Task: estimate the r2SCAN0 result for Mg3Sn4GeO8 (space group Pm, #6).
Answer: calculated Eg^dir 2.322 eV

Task: estimate the r²SCAN result for HgCd6Se5Te2 (space group R3m, #160).
Answer: formation enthalpy -0.62 eV/atom

Q: What does PET-MAD-S 1.6 (machine-learned potential) give for KGaS2 (space group C2)?
A: The Hill shear modulus is 7.34 GPa, the E_Hill is 19.27 GPa, the Poisson's ratio (Hill) is 0.313, the polycrystalline P-wave velocity is 3.395 km s⁻¹, the transverse elastic wave velocity in the polycrystal is 1.772 km s⁻¹ and the θD from elastic constants is 188.5 K.

Task: estimate the GGA-PBEsol result for Zn6SSe2Te3 (space group Pm, #6).
Answer: harmonic average of the effective mass of holes over crystal directions 0.207 m_0

Task: estimate the PET-OMAD-S (machine-learned potential) result for Ga3B3P2Sb4 (space group Cm).
Answer: bulk modulus B 81 GPa

Task: estimate the r²SCAN result for ordered ZrPtSi0.25Ge0.75 (space group Pm, #6).
Answer: θD from elastic constants 369.9 K

Task: estimate the SevenNet-l3i5 (machine-learned potential) result for VPt3Zn2 (space group P4/mmm) (+0.8% biaxial strain in the (001) plane).
Answer: atomic volume 14.6 Å^3/atom

Task: estimate the HSE result for cubic MoC (space group Fm-3m).
Answer: formation enthalpy 0.17 eV/atom
Experimentally, MoC (phase not stated) has a formation enthalpy of -28.5 kJ/mol (298.15 K).